DFT results

Ba3Er2Cu2PtO10 (C2/m) by r²SCAN and HSE06 => electronic permittivity 4.35, ionic permittivity 10.2, refractive index 2.09, birefringence 0.159, reflectance below the gap 0.124, electronic polarisability 32.1 Å³ per formula unit
TlCu$_2$TaS$_4$ (Ama2, orthorhombic) by r2SCAN (remark: has imaginary modes) => electronic permittivity 6.00, refractive index 2.45, birefringence 0.143, reflectance below the gap 0.177, electronic polarisability 28.1 Å³ per formula unit, highest polar longitudinal frequency 436 cm-1
BiMgF$_6$ (R$\bar{3}$, rhombohedral) by HSE06 => electronic permittivity 2.47, refractive index 1.57, birefringence 0.007, reflectance below the gap 0.050, electronic polarisability 8.97 Å³ per formula unit
Li$_4$RuH$_6$ (R$\bar{3}$c, rhombohedral) by r2SCAN => electronic permittivity 4.14, ionic permittivity 9.37, refractive index 2.03, birefringence 0.034, reflectance below the gap 0.116, electronic polarisability 11.5 Å³ per formula unit